the gas-phase reaction [Hf(OMe)4]2 → 2 Hf(OMe)4 was studied in ωB97M-V//PBE0-D3(BJ) (remark: not checked against measurements), where its heat of dissociation at 298 K equals 148.9 kJ mol⁻¹, its free energy change ΔG for the reaction at 298 K, 1 bar equals 94 kJ mol⁻¹, its free energy change ΔG for the reaction at 500 K, 1 bar equals 58 kJ mol⁻¹ and its free energy change ΔG for the reaction at 700 K, 1 bar equals 24 kJ mol⁻¹.
Within r²SCAN-D4//PBE0-D3(BJ), the gas-phase reaction [BEtCl2]2 → 2 BEtCl2 (remark: not checked against measurements; the dimer is a loose pair) is found to have a heat of dissociation at 298 K of 14.0 kJ mol⁻¹.
the gas-phase reaction Mo2O4F4 → 2 MoO2F2 was studied in rev-vdW-DF2//PBE0-D3(BJ) (remark: not checked against measurements), where its 298 K dissociation enthalpy equals 36.8 kJ mol⁻¹.
the gas-phase reaction [AlMe2(NEtMe)]2 → 2 AlMe2(NEtMe) was studied in PBE0-D3(BJ) (remark: not checked against measurements), where its heat of dissociation at 298 K equals 231.7 kJ mol⁻¹ and its ΔS of reaction at T = 298 K and p = 1 bar equals 247 J/(mol K).
the gas-phase reaction [SbF3]2 → 2 SbF3 was studied in ωB97M(2)//PBE0-D3(BJ) (remark: not checked against measurements; the dimer is a loose pair), where its heat of dissociation at 298 K equals 42.7 kJ mol⁻¹.
Within CCSD(T)//PBE0-D3(BJ), the gas-phase reaction [LuCl3]2 → 2 LuCl3 (remark: not checked against measurements) is found to have a heat of dissociation at 298 K of 226.8 kJ mol⁻¹.
Within CCSD(T)//PBE0-D3(BJ), the gas-phase reaction [Bi(OMe)3]2 → 2 Bi(OMe)3 (remark: not checked against measurements) is found to have a heat of dissociation at 298 K of 84.8 kJ mol⁻¹.
the gas-phase reaction [FeI2]2 → 2 FeI2 was studied in r²SCAN-D4//PBE0-D3(BJ) (remark: a ground state's spin is unsure), where its heat of dissociation at 298 K equals 177.0 kJ mol⁻¹.
the gas-phase reaction [AlMe2(OH)]2 → 2 AlMe2(OH) was studied in CCSD(T)//PBE0-D3(BJ) (remark: not checked against measurements), where its heat of dissociation at 298 K equals 232.7 kJ mol⁻¹.
Within CCSD(T)//PBE0-D3(BJ), the gas-phase reaction [Ge(NMe2)2]2 → 2 Ge(NMe2)2 (remark: not checked against measurements) is found to have a heat of dissociation at 298 K of 88.6 kJ mol⁻¹.
the gas-phase reaction [Zr(NMe2)4]2 → 2 Zr(NMe2)4 was studied in ωB97M-V//PBE0-D3(BJ) (remark: not checked against measurements), where its heat of dissociation at 298 K equals 88.9 kJ mol⁻¹, its free energy change ΔG for the reaction at 298 K, 1 bar equals 5 kJ mol⁻¹, its free energy change ΔG for the reaction at 500 K, 1 bar equals -47 kJ mol⁻¹ and its free energy change ΔG for the reaction at 700 K, 1 bar equals -95 kJ mol⁻¹.
the gas-phase reaction [GaH2Me]2 → 2 GaH2Me was studied in PBE0-D3(BJ) (remark: not checked against measurements), where its heat of dissociation at 298 K equals 108.3 kJ mol⁻¹ and its ΔS of reaction at T = 298 K and p = 1 bar equals 156 J/(mol K).
Within PBE0-D3(BJ), the gas-phase reaction [AlCl2(OEt)]2 → 2 AlCl2(OEt) (remark: not checked against measurements) is found to have a heat of dissociation at 298 K of 297.4 kJ mol⁻¹ and a ΔS of reaction at T = 298 K and p = 1 bar of 227 J/(mol K).
the gas-phase reaction [InBr3]2 → 2 InBr3 was studied in CCSD(T)//PBE0-D3(BJ), where its heat of dissociation at 298 K equals 113.7 kJ mol⁻¹.
Within r²SCAN-D4//PBE0-D3(BJ), the gas-phase reaction [Sr(OtBu)2]2 → 2 Sr(OtBu)2 (remark: not checked against measurements) is found to have a heat of dissociation at 298 K of 258.3 kJ mol⁻¹.
Within PBE0-D3(BJ), the gas-phase reaction Cu2(iPr-amd)2 → 2 Cu(iPr-amd) (iPr-amd: N,N'-diisopropylacetamidinate) (remark: not checked against measurements) is found to have a 298 K dissociation enthalpy of 409.5 kJ mol⁻¹ and a molar reaction entropy at 298 K, 1 bar of 244 J/(mol K).